First-principles data

## YFe2GeP [I4mm], -2.4% uniaxial strain along [110]
MACE-MPA-0 (machine-learned potential) results
volume: 14.6 A^3/atom

## Nb3Ru5Ni4 [Pmmm]
MACE-MPA-0 (machine-learned potential) results
lowest zone-center optical phonon frequency (negative if imaginary): 90.37 cm^-1